Task: estimate the result of a mean-field microkinetic model on optB88-vdW//rev-vdW-DF2 (worse than guessing on published processes) for thermal ALD growth of Ni2Al3 on the Al-terminated Ni2Al3(10-11) surface from sequential pulses of the diazadiene complex Ni(iPr-dad)2 and then Al(CH3)3 (doses: 10 Pa for 2 s then 100 Pa for 10 s, with 5 s purges, iPr-dad: 1,4-diisopropyl-1,4-diazabutadiene) (remark: this model missed its lab check; the precursor already loosens a ligand as it lands; the model has no sink for the precursor's carbon, so any that stays limits growth; saturation is unsure, as dense layers rebuild the surface; no growth of Ni2Al3, with solid C favoured; that may be false, as this functional puts deposition too far uphill).
Answer: net Al growth per cycle (300 °C) 0.0075 atoms/nm² and net Ni growth per cycle (300 °C) 0.00 atoms/nm²

Task: estimate the result of a mean-field microkinetic model on r2SCAN+rVV10//rev-vdW-DF2 (worse than guessing on published processes) for thermal ALD of CuAl2 on Al/Cu-terminated θ-CuAl2(101) from [Cu(Me-amd)]2, then AlH(CH3)2 (doses: 10 Pa for 2 s then 100 Pa for 10 s, with 5 s purges, Me-amd: N,N'-dimethylacetamidinate) (remark: this model missed its lab check; growth from the precursor alone may be false; the precursor already loosens a ligand as it lands; the model has no sink for the precursor's carbon, so any that stays limits growth; saturation is unsure, as dense layers rebuild the surface; the cycles deposit an excess of the co-reactant's metal, off the film's composition, with solid AlN favoured; the co-reactant alone keeps depositing its own metal).
Answer: net Al growth per cycle (300 °C) 1.1e+06 atoms/nm² and net Cu growth per cycle (300 °C) 4.6 atoms/nm²